We ran LAK on r²SCAN geometries on a Zn atom (neighbours O at 1.87, 1.87, 1.99 and 2.38 Å; nearest metal Zn at 2.75 Å; 4.68 Å from the defect) at an O vacancy (charge +1; the missing O was bonded to 1 Ga and 2 Zn; nearest metals Ga at 1.9 Å, Zn at 2.2 Å, Zn at 2.3 Å, Zn at 3.3 Å and Zn at 3.4 Å) in Ga-Zn-O in the amorphous phase (Ga:Zn at. ratio 1:2) (remark: not checked against measurements; a learned potential made the glass; the isotropic part lacks core polarization; this form is never the stable one in HSE06) and found that its ⁶⁷Zn isotropic hyperfine parameter A_iso is 27.9 MHz, its smallest-magnitude ⁶⁷Zn A-tensor principal component is 27.0 MHz, its zinc-67 principal hyperfine parameter A of intermediate magnitude is 27.3 MHz and its principal ⁶⁷Zn HFCC (largest in magnitude) is 29.4 MHz. We ran LAK on r²SCAN geometries on a Zn atom (neighbours O at 2.07, 2.08, 2.10 and 2.15 Å; H at 1.65 Å; nearest metal Zn at 2.74 Å; 1.65 Å from the defect) at an O vacancy holding one H (charge 0; as H on metal; the missing O was bonded to 1 In and 3 Zn; nearest metals In at 1.6 Å, Zn at 2.2 Å, Zn at 2.3 Å, Zn at 3.0 Å and In at 3.2 Å) in a-InGaZnO4 (remark: not checked against measurements; a learned potential made the glass; it may ionize in a larger cell; the isotropic part lacks core polarization; this form is never the stable one in HSE06) and found that its ⁶⁷Zn isotropic hyperfine parameter A_iso is 217 MHz, its smallest-magnitude ⁶⁷Zn A-tensor principal component is 210 MHz, its zinc-67 principal hyperfine parameter A of intermediate magnitude is 213 MHz and its principal ⁶⁷Zn HFCC (largest in magnitude) is 229 MHz.